Computed values

RhPtCuAl [No. 47] by GGA-PBEsol -> volume 13.2 Å³/atom